Computed values

Calculations on PrIrSi (praseodymium iridium silicide) in #109 with r2SCAN meta-GGA yield a density of 9.39 g/cm³ and a states at Fermi level of 0.423 per eV per atom.
Calculations on GaTi2VO8 in Cmce with r2SCAN+rVV10 yield a density of 4.68 g/cm³, an energy above competing phases of 20 meV/atom and a cohesive energy of 6.24 eV/atom.
With r2SCAN meta-GGA, we obtain for Sc3AsSe2 in #71 a density of 4.97 g/cm³, an energy above competing phases of 6 meV/atom, a cohesive energy of 5.12 eV/atom and a states at Fermi level of 0.49 per eV per atom.
Calculations on Sb16Te3 in #166 with r2SCAN+D4 yield a density of 6.51 g/cm³, an energy above competing phases of 5 meV/atom and a states at Fermi level of 0.05 per eV per atom.